Computed values

Task: estimate the r2SCAN+rVV10 and r2SCAN result for rhombohedral TlTmSe2 (R-3m, #166).
Answer: wavenumber ν̃ of the most intense IR line 128 cm-1, intensity of the strongest IR band 625 km/mol, total integrated IR intensity 968 km/mol and highest polar longitudinal optical phonon frequency 202 cm-1

Task: estimate the r2SCAN meta-GGA result for hexagonal Ba3Rh(CN)3 (P63/m, #176).
Answer: wavenumber ν̃ of the most intense IR line 1722 cm-1, intensity of the strongest IR band 8655 km/mol, total integrated IR intensity 11560 km/mol and highest polar longitudinal optical phonon frequency 1768 cm-1

Q: What does r2SCAN+rVV10 and r2SCAN give for triclinic ZnInGaTe3S (P1, #1)?
A: The wavenumber ν̃ of the most intense IR line is 313 cm-1, the intensity of the strongest IR band is 404 km/mol, the total integrated IR intensity is 1536 km/mol and the highest polar longitudinal optical phonon frequency is 333 cm-1.

Q: What does r2SCAN+rVV10 and r2SCAN give for tetragonal ZrOTe (P4/nmm, #129)?
A: The wavenumber ν̃ of the most intense IR line is 367 cm-1, the intensity of the strongest IR band is 1396 km/mol, the total integrated IR intensity is 2484 km/mol and the highest polar longitudinal optical phonon frequency is 605 cm-1.

Q: What does r2SCAN+rVV10 and r2SCAN give for tetragonal Ba5Bi3F (I4/mcm, #140)?
A: The wavenumber ν̃ of the most intense IR line is 209 cm-1, the intensity of the strongest IR band is 557 km/mol, the total integrated IR intensity is 2118 km/mol and the highest polar longitudinal optical phonon frequency is 249 cm-1.

Q: What does r2SCAN+U and HSE06 give for NaVSi2O6 (C2/c)?
A: The wavenumber ν̃ of the most intense IR line is 1001 cm-1, the intensity of the strongest IR band is 1503 km/mol, the total integrated IR intensity is 8468 km/mol and the highest polar longitudinal optical phonon frequency is 1165 cm-1.

Task: estimate the r2SCAN meta-GGA result for hexagonal Cs3Ga2F9 (P63/mmc, #194).
Answer: wavenumber ν̃ of the most intense IR line 532 cm-1, intensity of the strongest IR band 886 km/mol, total integrated IR intensity 2489 km/mol and highest polar longitudinal optical phonon frequency 573 cm-1

Task: estimate the r2SCAN meta-GGA result for Ba2SrSn2O7 (I4/mmm).
Answer: wavenumber ν̃ of the most intense IR line 249 cm-1, intensity of the strongest IR band 2706 km/mol, total integrated IR intensity 8839 km/mol and highest polar longitudinal optical phonon frequency 778 cm-1